Simulation summary

Task: estimate the optB88-vdW//rev-vdW-DF2 result for HCl on the (110) surface of molybdenum precovered with 8.0 chlorine atoms per nm² (slab cell with a surface area of 1.12 nm²) (remark: the same calculation in rev-vdW-DF2 missed its lab check on clean surfaces; an adsorbed state may be short-lived; it binds differently on the clean surface).
Answer: E<sub>ads</sub> − E<sub>ads</sub>(clean surface), positive if weaker 0.14 eV